We ran binary-encounter-Bethe (BEB) theory on G0W0 levels//ωB97X-D3(BJ) on gaseous MnCp(C2H4)(CO)2 (name: dicarbonyl(cyclopentadienyl)(ethylene)manganese) (remark: not checked against measurements) and found that its maximum total electron-impact ionization cross section is 28.0 Å² and its electron energy at the ionization cross section maximum is 82 eV. When an Al–vacancy defect pair (AlZr–VO) in monoclinic ZrO2 (P21/c) (charge 0, spin 1/2, on the O site with 3 Zr at a mean 2.09 Å, about C1 symmetry, nucleus: Zr with 7 O at 2.07 to 2.29 Å, 3.4 Å from the atom with the most spin) is calculated with DD-PBE0 on HSE06 geometries, the N↑ − N↓ in the atom's Voronoi cell is 0.008 electrons. When an O atom (bonded to 3 Al at 1.77 to 1.85 Å; 2.0 Å from the defect's centre; 1.6 Å into the amorphous Al2O3 from the interface) at an O vacancy with added 2 H (charge +2; 3.0 Å into the amorphous Al2O3 from the interface) in a stack of a-Al2O3/a-SiO2 stack is calculated with PBEsol ΔSCF on HSE06 geometries (remark: atoms' shifts narrowly missed their lab check; one small model of the interface), the oxygen 1s binding energy minus its average over the interior of the amorphous Al2O3 lacking the defect is 1.57 eV, the oxygen 1s chemical shift excluding final-state screening, referred to the average photoemission line inside the amorphous Al2O3 film without the defect is 1.51 eV and the screening contribution to the O 1s binding-energy shift with respect to the average inside the a-Al2O3 without the defect is 0.06 eV. We ran HISS on a Br dopant on an O site (BrO) in beta-Ga2O3 (C2/m) (O site with 3 Ga ligands, mean bond length 1.91 Å, net spin moment 0 μB when the charge is +3 and 1 μB when it is +2) (remark: one charge is never the lowest (negative U); one vibration describes it poorly; the host also self-traps holes; from an extrapolated curve; such barriers missed their lab check, and real ones can be far lower) and found that its Marcus-theory energy barrier to hole capture, initial charge +2 is 0.32 eV. When gaseous MoCpF2 (name: (cyclopentadienyl)difluoromolybdenum) is calculated with binary-encounter-Bethe (BEB) theory on G0W0 levels//ωB97X-D3(BJ) (remark: not checked against measurements; a ground state's spin is unsure), the σ_ion (total, electron impact, 50 eV) is 17.2 Å², the σ_ion (total, electron impact, 70 eV) is 18.6 Å², the σ_ion (total, electron impact, 100 eV) is 18.6 Å², the σ_ion (total, electron impact, 200 eV) is 15.4 Å², the σ_ion (total, electron impact, 500 eV) is 9.40 Å² and the σ_ion (total, electron impact, 1000 eV) is 5.79 Å². We ran PBEsol on the band of the O-H stretch of hydrogen-bonded OH bonded to Ga and In (the higher in wavenumber of 2 such; one mode per cell) at the reacting site after the step O-H* + WF6 → O-WF5* + HF on amorphous InGaZnO4 surface model (OH coverage = 6.9 nm⁻²) (cell area 1.2 nm²) (remark: not checked against measurements; one small patch, and a learned potential made the glass; the product may have lower forms) and found that its IR intensity per cell from the dynamic dipole normal to the surface is 29 km/mol. We ran PBEsol on the band of the symmetric C-H stretch of CH3 bonded to Si (one mode per cell) at the reacting site after the step SiH3CH3(g) → SiH2CH3* + H* (at two bonded surface atoms (bare Ge and bare Ge)) on otherwise H-passivated (110) surface of Si (cell area 1.3 nm²) (remark: not checked against measurements; the product may have lower forms) and found that its IR intensity per cell from the dynamic dipole normal to the surface is 0.9 km/mol. When O2* → 2 O* on Cp-precovered Ir(111) (1.9 Cp/nm²) (surface cell area 1.61 nm²) is calculated with harmonic transition-state theory on RPBE//rev-vdW-DF2 (remark: the layer has a lower arrangement that the search missed; any barrier to entering the layer is left out), the log10(reaction probability per collision from the gas) at 300 °C, site blocking by the layer ignored is 0.0. We ran r2SCAN+rVV10 on the reaction O-H* + MgCp2 → O-Mg(C5H5)* + CpH (first ligand exchange) on 2×1-reconstructed Ge(100) with OH and H sharing each dimer and no alternation of the OH side along the row (1.28 nm² surface cell) and found that its d(H–C) at the TS (bond formed) is 1.32 Å, its d(Mg–O) at the TS (bond formed) is 2.00 Å, its d(O–H) at the TS (bond cleaved) is 1.31 Å, its TS bond length r(Mg–C), shortest of 5 bonds broken in the reaction is 2.66 Å, its TS bond length r(Mg–C), longest of 5 bonds broken in the reaction is 3.57 Å and its lower bound on ν_imag at the transition state is 972 cm⁻¹. We ran HSE06 on a N–N defect pair (NO–NO) in theta-Al2O3 (C2/m) (charge +1, spin 1/2, on the O site with 3 Al at a mean 1.79 Å and the O site with 3 Al at a mean 1.79 Å, about C2h symmetry, nucleus: O with 3 Al at 1.75 to 1.89 Å, 2.98 Å from the atom with the most spin, mean of 4 alike) (remark: this charge is never the stable one) and found that its ¹⁷O principal hyperfine coupling constant (smallest in magnitude) is -1.83 MHz, its ¹⁷O principal hyperfine coupling constant (middle by magnitude) is -1.86 MHz, its principal component of A(¹⁷O) with the largest absolute value is -7.86 MHz and its core-polarisation term of the isotropic ¹⁷O HFCC is 1.37 MHz. When an O atom (bonded to 1 In, 1 Ga and 2 Zn at 1.83 to 2.37 Å) in amorphous indium gallium zinc oxide with an atomic ratio of In:Ga:Zn = 4:1:1 (undefected host, quenched structure no. 5) is calculated with r2SCAN (remark: such values missed their lab check; a learned potential made the glass), the nuclear quadrupole coupling constant C_Q of ¹⁷O is 3.51 MHz and the electric field gradient asymmetry parameter is 0.51. We ran HSE06 on monoclinic Hf0.75Zr0.25O2, space group P21/c, doped with gadolinium (6.25% of cation sites) and containing 1.56% compensating oxygen vacancies (fully relaxed, single Hf23Zr7Gd2O63 SQS) (remark: not checked against measurements; 4f levels left out) and found that its calculated VBM–CBM gap (counting any defect levels) is 5.41 eV. When the V_Si–C complex in RhSi (Pnma) (C at a site neighboring 5 Rh) is calculated with RPBE on rescaled r2SCAN geometries (remark: not checked against measurements), the vacancy trapping energy of interstitial carbon neglecting zero-point energy (positive when trapping is favorable) is 1.85 eV and the vacancy trap binding energy for the carbon interstitial (attraction positive, r2SCAN ZPVE included) is 1.90 eV. When dmap release from adsorbed Al(dmap)(CH3)2, Al(dmap)(CH3)2* → Al(CH3)2* + dmap*, on Al-terminated NiAl(100) (dmap: 1-dimethylamino-2-propoxide) is calculated with rev-vdW-DF2 (remark: this method puts whole depositions too far uphill), the ΔE_rxn (species adsorbed separately) is -0.13 eV. We ran r2SCAN on a Si–Si defect pair (SiHf–SiHf) in polar orthorhombic HfO2 (Pca21) (charge -2, C1 symmetry, local vibrational mode: the 4th highest of 7) (remark: its lab check passed, but had no case like this) and found that its vibrational frequency in the harmonic approximation is 844 cm⁻¹ and its harmonic frequency with ³⁰Si replacing ²⁸Si at both Si sites of the defect is 835 cm⁻¹. When the reaction Al(C2H5)2(Cp)* → Al(C2H5)2* + (Cp)* on Al-terminated θ-CuAl2(001) is calculated with harmonic transition-state theory on r2SCAN+rVV10//rev-vdW-DF2 (remark: the same calculation in rev-vdW-DF2 missed its lab check on barriers; an adsorbate's ring lies on the surface, and has nearly left its metal), the log10 k_fwd (s⁻¹) at 200 °C is 10.1, the log10 k_fwd (s⁻¹) at 300 °C is 10.7 and the log10 k_fwd (s⁻¹) at 400 °C is 11.1. We ran optB88-vdW//rev-vdW-DF2 on the reaction Co(CH3C(O)CC(CH3)O)* → Co* + CH3C(O)CC(CH3)O* on Co/Si-terminated CoSi2(110) (remark: the same calculation in rev-vdW-DF2 missed its lab check; the barrier may be too low, as DFT didn't follow the whole path) and found that its E_a from the adsorbed reactant is 0.30 eV. We ran r2SCAN ΔSCF on a hydroxyl's O at interstitial H (charge +1) in amorphous indium gallium zinc oxide with an atomic ratio of In:Ga:Zn = 3:2:1 (remark: a learned potential made the glass; without the cell's charged background, about 0.2 eV higher per unit of positive charge; some sites include a lasting rearrangement of the glass) and found that its mean O 1s binding-energy shift of the 4 sites coordinated by 2 In and 1 Zn, referenced to the mean for O in the defect-free film is 1.30 eV and its mean O 1s binding-energy shift of the 5 sites coordinated by 1 In and 1 Ga, referenced to the mean for O in the defect-free film is 1.55 eV. We ran ωB97M-V/SMD//B3LYP-D4 on the second transition state in the aqueous cleavage of the Si-O bond of Si(NH2)(OH)2-OSiH3 (a cluster model of silicon oxynitride) by H2F3⁻ (3 further explicit waters, etchant at 1 mol/L, associative path; at this point: Si-F forms and H transfer) and found that its Wiberg bond index (WBI) for the Si-O bond to the departing group is 0.62, its charge of the central Si in Knizia's intrinsic atomic orbital scheme is 1.88 e, its IAO atomic charge on the departing O atom is -1.04 e and its WBI of the forming Si–F bond is 0.18. We ran DD-RSH-CAM on a Rh dopant on an Y site (RhY) in rhombohedral YOF and found that its shortest Rh–O separation, defect charge +3 is 1.73 Å, its Rh displacement from the ideal lattice site, charge state +3 is 0.25 Å, its shortest Rh–O separation, defect charge +2 is 1.79 Å, its Rh displacement from the ideal lattice site, charge state +2 is 0.31 Å, its shortest Rh–O separation, defect charge +1 is 1.87 Å and its Rh displacement from the ideal lattice site, charge state +1 is 0.30 Å. When the oxidation of the Si-Si bond in the silicon cluster model Si(SiH3)2F-SiH3 by aqueous H2O2/NH3 (+3 explicit H2O, [preassociated etchant] = 1 M, stepwise oxidation) is calculated with r2SCAN-D4/SMD//B3LYP-D4 (remark: this method missed its lab check; the change with temperature is unreliable), the log10 of the Eyring rate constant per bond (s⁻¹) at 80 °C and 1 M preassociated etchant is 7.8. We ran PBEsol on randomly distributed Sb_Rh substitutional defects in Rh (Fm-3m) (c = 2.9/100 per lattice site) and found that its atomic RMSD from ideal lattice sites is 0.04 Å and its largest principal lattice strain in any cell vs. the perfect crystal at the same volume (±2 points) is 0.2 %. We ran rev-vdW-DF2 on the reaction TiCpCl3* → Ti(cyclo[CCHCHCHCH])Cl3* + H* on Al-terminated Al3Ti(110) precovered with 7.1 CH3 per nm² (surface cell area 1.4 nm²) (remark: this method missed its lab check on clean surfaces' barriers; the layer has a lower arrangement that the search missed; the search may have missed a lower arrangement of the layer; the layer is metastable; it binds differently on the clean surface) and found that its coverage-induced shift of the transition-state energy from its clean-surface value, both relative to the gas phase is 1.57 eV. When the surface reaction MoO2Cl2(ads) + SiCl3(ads) → MoO2Cl(ads) + SiCl4(ads) on Si-terminated Mo5Si3(110) is calculated with harmonic transition-state theory on RPBE//rev-vdW-DF2, the log10 of the forward reaction rate per site in s⁻¹ at unit coverages and 200 °C is -0.8, the log10 of the forward reaction rate per site in s⁻¹ at unit coverages and 300 °C is 1.6, the log10 of the forward reaction rate per site in s⁻¹ at unit coverages and 400 °C is 3.4 and the log10 of the reverse rate constant in s⁻¹ at 300 °C, per site at unit coverages is 0.7. We ran a collision-limit estimate on ωB97M(2)//PBE0-D3(BJ) with Lindemann falloff on the gas-phase reaction CH3CH2NH2 → CH2NH2 + CH3 (remark: not checked against measurements) and found that its log10 of an upper bound on the rate constant in s⁻¹ at 300 °C, in 100 Pa of N2 is -13.1. We ran r2SCAN on Pca2₁ Hf0.5Zr0.5O2 with 6.25% Er on cation sites, compensated by vacancies on 1.56% of O sites ((001) film, ε_xx = ε_yy = +2%, single SQS cell (Hf15Zr15Er2O63), lowest unconstrained switching pathway found, 32 f.u. switched) (remark: not checked against measurements; the path passes a structure below both polar states; may be too low; its saddle is one of uniform reversal) and found that its polarization reversal barrier is 7.2 meV per formula unit. When a Cd dopant on an In site (CdIn) in ordered In0.25Al0.75As (P-43m) (ordered structure, atoms exchanged with the bulk elements) is calculated with rev-vdW-DF2 with HSE06 band edges (remark: not checked against measurements), the defect formation energy with E_F halfway between the VBM and CBM is 0.43 eV and the q minimizing the formation energy E_f(q) at E_F = E_g/2 above the VBM is -1 e. When a bilayer of PtSSe (S-Pt-Se from the bottom) on GaS sliding from AbbA BaC to AbbA CbA stacking (stacking listed bottom to top, anions in uppercase, layers strained to a common in-plane lattice constant) is calculated with optB86b-vdW (remark: not checked against measurements; sensitive to the choice of valence shells), the interlayer binding energy (in AbbA CbA stacking) is 21.28 meV/Å², the sliding barrier out of AbbA CbA stacking is 25.22 meV per unit cell, the sliding barrier per area (out of AbbA CbA stacking) is 2.237 meV/Å², the sliding barrier out of AbbA BaC stacking is 12.18 meV per unit cell and the peak interlayer shear stress (out of AbbA CbA stacking) is 527 MPa. When interstitial H in amorphous In-W-Zn-O with an In:W:Zn atomic ratio of 3:1:2 (averaged over O sites coordinated by 1 Zn) is calculated with r2SCAN (remark: a learned potential made the glass; not checked against measurements), the energy relative to the average O site, charge +1 is 0.15 eV. When the reaction Mo((CH3)3CN)2(N(CH3)2)2* → Mo(CH3C(CH2)(CH3)N)((CH3)3CN)(N(CH3)2)2* + H* on Mo(321) precovered with 7.8 H per nm² (surface cell area 1.67 nm²) is calculated with RPBE//rev-vdW-DF2, the energy of the activated complex relative to the reactant in the gas phase is 0.84 eV and the coverage-induced shift of the transition-state energy from its clean-surface value, both relative to the gas phase is 1.00 eV. When the reaction Zn(C2H5)2(g) + NH2* → NH(ZnC2H5)* + C2H6(g) (exchange with a surface group; the two bonds swap partners) at a surface Ga atom on otherwise H-covered GaN(0001) (H on three top atoms in four, a neighbouring Ga bears H, 1.05 nm² cell) is calculated with r2SCAN+rVV10 (remark: not checked against measurements; a barrierless path may exist; a higher saddle may lie on the way; the saddle covers only a later part of the step; the surface rearranged as it relaxed), the energy barrier measured from the start of the path is 1.62 eV, the transition-state energy relative to the separated reactants is -0.87 eV and the effective energy barrier including the desorption step (largest climb from any state to any later state) is 1.77 eV. We ran r2SCAN on Ge migration by the interstitial mechanism in TiSi (Pnma) (axes b < c < a) and found that its QTAIM (Bader) net atomic charge of Ge at the saddle point is -1.06 e, its magnetic moment of Ge at the transition state is 0 μ_B, its V_rel (saddle point) is 25.9 Å^3, its minimum Ge-Ti distance at the transition state is 2.23 Å and its minimum Ge-Si distance at the transition state is 2.28 Å.